DFT results

* a-In0.72Sn0.22Zn0.06O1.58: r²SCAN+rVV10 (remark: a learned potential made the glass; this method failed its lab check; its conductivities tend to be low) Allen-Feldman thermal conductivity at 100 K 0.439 W/mK, Allen-Feldman thermal conductivity at 150 K 0.576 W/mK, Allen-Feldman thermal conductivity at 200 K 0.671 W/mK, Allen-Feldman thermal conductivity at 250 K 0.735 W/mK, Allen-Feldman thermal conductivity at 400 K 0.833 W/mK, Allen-Feldman thermal conductivity at 500 K 0.862 W/mK